Crystal & Symmetry & Theory & DOS near E$_F$ (about ±0.2 eV) [states/eV per atom] & Spin polarization P close to the Fermi level [%] & Largest single-site spin moment (m$_{max}$) [μ_B] \\
\hline
Br$_5$Rb$_2$Ti & P4/mmm, no. 123 & PBEsol & 0.386 & 100 & 0.743 \\